## KAs₄O₆(N₃) (P6/mmm, no. 191)
HSE06 hybrid DFT results
net magnetization: 0.00 Bohr magnetons per atom

## MgZrO₃ (R3̄, no. 148)
HSE06 with spin-orbit coupling where it matters, over all directions results
electron effective mass: 3.20 mₑ

## LuInO₃ (P6₃cm, no. 185)
an optimally tuned hybrid (PBE-based) results
tuned fraction of short-range exact exchange: 26.7 %
spread of the Wannier function used for tuning: 1.15 Å²

## ordered Mg₀.₂₅Cd₀.₇₅Te (Amm2, no. 38), Sn atom occupying a Te lattice site
r2SCAN+rVV10, against HSE06's band edges results
donor level below the CBM: 1.26 eV
defect luminescence band maximum: 0.95 eV
classical capture barrier: 0.72 eV

## YAg₆Zn₆ (Immm, no. 71)
r2SCAN meta-GGA results
E_ads(H₂O) − E_ads(NH₃) (r2SCAN): 0.216 eV

## Y₂MgNi₂ (P4/mbm, no. 127)
r2SCAN meta-GGA results
calculated density: 5.25 g/cc
signed distance to the hull of all other phases (positive above): 2 meV atom⁻¹
E_coh per atom: 4.17 eV per atom
electronic density of states at the Fermi level N(E_F): 0.72 per eV per atom

## gamma-LiAlO₂
r2SCAN+rVV10 results
calculated density: 2.65 g/cc
signed distance to the hull of all other phases (positive above): 32 meV atom⁻¹
E_coh per atom: 5.75 eV per atom
measured: density = 2.61 g/cm³ (γ, theoretical (X-ray) density, from crystallographic data)

## Ag₂ZnSnSeS₃ (Cm, no. 8)
r2SCANh results
calculated E_g^dir: 1.13 eV
calculated density: 5.04 g/cc
signed distance to the hull of all other phases (positive above): 23 meV atom⁻¹

## LaPt₂Ge₂ (P4/nmm, no. 129)
r2SCAN+rVV10 results
net magnetization: 0.00 Bohr magnetons per atom

## ScHfN₂ (R3̄m, no. 166), (101̄4) surface
the study of adsorption in HSE06 (starting from r2SCAN's structures) results
energy of hydrogen adsorption with the Heyd–Scuseria–Ernzerhof (HSE06) functional: -0.23 eV
energy of chlorine adsorption with the Heyd–Scuseria–Ernzerhof (HSE06) functional: -2.24 eV
E_ads(H) − E_ads(Cl) (HSE06): 2.01 eV

## Sr₂MnSbO₆ (I4/m, no. 87)
r2SCAN meta-GGA results
B_0: 151 GPa

## PbZn₇Ga₁₆Ge₈N₃₂ (I4̄2m, no. 121)
r2SCANh results
net magnetization: 0.00 Bohr magnetons per atom

## Ba4Au7AlF32 (P1)
HSE06 hybrid DFT results
calculated E_g^dir: 4.45 eV
calculated band-gap energy (incl. SOC): 4.29 eV

## Si2N3H (Cmc21)
r2SCAN+rVV10 results
net magnetization: 0.00 Bohr magnetons per atom

## Pt₅Cu (Cmmm, no. 65)
r2SCAN meta-GGA results
V/N: 14.7 Å3/atom

## cubic BaSnO3 (Pm-3m)
G0W0 with the Wannier-Mott model (from r2SCAN) results
remark: with the binding by the Wannier-Mott model
lowest direct exciton energy (G0W0+BSE): 3.30 eV

## LiBaN (Pnma)
DD-RSH-CAM with spin-orbit coupling results
calculated energy by which the lowest direct gap exceeds the band gap with the DD-RSH-CAM functional: 0.00 eV

## BaCu₂SnSe₄ (Ama2, no. 40), (100) surface
r2SCAN+rVV10 results
remark: about 1.1 eV more on a face of like energy
CBM depth below vacuum (semi-local functional): 2.73 eV
semilocal ionization energy: 3.68 eV

## Ga2(SO4)(TeO3)(OH)2 (P21/m)
DD-RSH-CAM with spin-orbit coupling results
calculated energy by which the lowest direct gap exceeds the band gap with the DD-RSH-CAM functional: 0.05 eV

## SrAuO₂ (C2/m, no. 12), (021) surface
r2SCAN meta-GGA results
surface energy per unit area: 0.79 J/m²

## YZr₂N₃ (I4/mmm, no. 139), (110) surface
r2SCAN meta-GGA results
surface energy per unit area: 1.34 J/m²

## KPbF₅ (C2/c, no. 15)
HSE06 hybrid DFT results
calculated E_g^dir: 5.13 eV

## Gd₁₂Al₂₀O₄₇S (P1, no. 1), (11̄1) surface
r2SCAN meta-GGA results
surface energy per unit area: 1.43 J/m²

## Hf6In2N (Fm-3m), neutral N vacancy
r2SCAN meta-GGA results
vacancy-induced Δμ_tot: 0.00 μ_B

## TaWS₄ (Pm, no. 6)
r2SCAN+rVV10 results
barrier height for layer gliding: 1.88 meV/Å²
sliding barrier ΔE_slide (larger value if there are two inequivalent gaps): 1.88 meV/Å²

## Zr2Zn3Al (R-3m), (21-31) surface
r2SCAN meta-GGA results
work function Φ: 3.84 eV

## ScAg2In (Fm-3m), (110) surface, slab: large
RPBE results
DFT-RPBE H₂O adsorption energy: -0.64 eV
DFT-RPBE NH₃ adsorption energy: -0.85 eV
E_ads(H₂O) − E_ads(NH₃) (RPBE): 0.207 eV

## Zr₃GeSi (Cmmm, no. 65), (131) surface
r2SCAN meta-GGA results
remark: on (131), next to Zr
r2SCAN dissociative adsorption energy of H₂O (adjacent fragments): -3.00 eV

## CeAl₂Ge₂ (P3̄m1, no. 164), (101̄2) surface
r2SCAN+rVV10 results
surface energy per unit area: 0.91 J/m²

## Mn₆Co₅In (Cmmm, no. 65)
r2SCAN meta-GGA results
formation energy E_f of the most favorable swap defect between two different elements: -0.18 eV

## MnAl7Ru8O32 (P-1)
HSE06 hybrid DFT results
calculated band gap: 1.06 eV

## Ti₃NbIn₂N₂ (P3m1, no. 156), (101̄0) surface
r2SCAN meta-GGA results
surface energy per unit area: 1.53 J/m²